First-principles data

At the LDA level, a two-dimensional structure of trigonal HfZr2Se6 (P-31m, no. 162) (2 layers) shows a VBM depth below vacuum of 5.77 eV.
According to PBEsol, a (0 1 0)-oriented surface of orthorhombic tantalum(V) oxide (Pmmn, no. 59) (6.6 Å film) has a VBM depth below vacuum of 5.62 eV.